First-principles data

Compound & System & Functional & Remark & Si-Cl distance in the transition state (breaking bond) [Å] & Magnitude of the transition state's imaginary frequency (rigid slab) [cm-1] & Net Bader charge on the adsorbate in the transition state [e] & Zero-point correction to the forward barrier [eV] \\
\hline
the reaction SiCl* → Cl* + Si* on Mo(321) & - & rev-vdW-DF2 & the saddle is mainly another motion than the bond's breaking & 2.13 & 37 & -0.49 & 0.00 \\
SiClF* dissociation to SiF* + Cl* on Si-terminated PtSi(011) (cell axes ordered b < a < c) & - & rev-vdW-DF2 & - & 2.46 & 103 & -0.02 & -0.02 \\
surface reaction SiH$_{3}$Cl_ad → SiH$_{3}$_ad + Cl_ad on Si-terminated MoSi$_{2}$(112) (tetragonal phase) in the presence of 12.1 coadsorbed O per nm² & in-plane cell area 1.24 nm² & rev-vdW-DF2 & the layer has a lower arrangement that the search missed; the surface itself rearranges; may include a further rebuilding of the surface & 2.52 & 234 & -0.24 & -0.04 \\
the reaction SiH2Cl* → SiH2* + Cl* on Si-terminated tetragonal WSi2(112) & - & rev-vdW-DF2 & - & 2.36 & 76 & -0.32 & -0.02 \\
dissociation of SiCl$_{3}$* into SiCl$_{2}$* and Cl* on the Si-terminated TiSi(210) surface (lattice parameters b < c < a) & - & rev-vdW-DF2 & - & 2.85 & 103 & -0.89 & -0.01 \\
the reaction SiH3Cl* → SiH3* + Cl* on Si/Ti-terminated C54-TiSi2(131) (axes a < b < c) & - & rev-vdW-DF2 & it probably has a faster way to split & 3.07 & 128 & -0.76 & -0.01 \\
SiCl$_{2}$F$_{2}$* → SiClF$_{2}$* + Cl* on the Si-terminated TaSi$_{2}$(10$\bar{1}$2) surface & - & rev-vdW-DF2 & - & 2.20 & 93 & -0.31 & -0.03 \\
bond scission in adsorbed SiClOC(CH$_{3}$)(CHC(CH$_{3}$)(O)) yielding the adsorbates SiOC(CH$_{3}$)(CHC(CH$_{3}$)(O)) and Cl on the Si-terminated (011) facet of IrSi (cell edges b < a < c) & - & rev-vdW-DF2 & - & 2.95 & 54 & -0.95 & -0.02 \\
bond-scission step SiClN(C(CH$_{3}$)(NCH(CH$_{3}$)$_{2}$))(CH(CH$_{3}$)$_{2}$)(ad) → Cl(ad) + SiN(C(CH$_{3}$)(NCH(CH$_{3}$)$_{2}$))(CH(CH$_{3}$)$_{2}$)(ad) on the Si-terminated (111) facet of CoSi$_{2}$ & - & rev-vdW-DF2 & the saddle is mainly another motion than the bond's breaking & 2.17 & 25 & -0.29 & -0.02 \\
surface step SiCl$_{2}$F$_{2}$(ads) → SiClF$_{2}$(ads) + Cl(ads) on CsCl-structured RuSi(110) with mixed Ru/Si termination & - & rev-vdW-DF2 & - & 2.14 & 61 & -0.26 & -0.02 \\